Simulation summary

According to PBEsol on HSE06 geometries, C at the Si position complexed with Ge at the Si position in α-quartz silicon(IV) oxide (charge -1, spin 1/2, about C1 symmetry, nucleus: O with 1 Si at 1.60 Å and 1 Ge at 1.90 Å, 1.9 Å from the atom with the most spin) (remark: this charge is never the stable one; the sign means little, as η is near 1) has a quadrupole coupling eQVzz/h of ¹⁷O of -3.90 MHz.

At the r2SCAN on HSE06 geometries level, Au on Hf's site in monoclinic HfO2 (P21/c) (charge -2, spin 1/2, about C1 symmetry, nucleus: O with 3 Hf at 2.08 to 2.22 Å and 1 Au at 2.09 Å, 2.09 Å from the atom with the most spin) shows a quadrupole coupling eQVzz/h of ¹⁷O of -2.66 MHz and a net spin on the atom (in its Voronoi cell) of 0.077 electrons.